DFT results

Q: What does MACE-MPA-0 (machine-learned potential) give for the zirconium magnesium germanide Zr2Mg3Ge [Pmm2] (remark: without LO-TO splitting)?
A: The highest zone-center phonon frequency is 314 cm-1.